DFT results

## amorphous InGaZnO4 of low density (4.75 g/cm³), In atom (bonded to 5 O at 2.06 to 2.26 Å), defect-free, quenched sample 6
r2SCAN with semicore states results
remark: such values missed their lab check, which had only other elements; a learned potential made the glass
quadrupole coupling C_Q of ¹¹⁵In: 362 MHz